DFT results

- SrY₂Mg₉ [R3̄m]: DFT-r2SCAN volume 26.9 Å³ per atom
- CsHgAsCl₆ [P312]: r2SCAN+rVV10 volume 33.2 Å³ per atom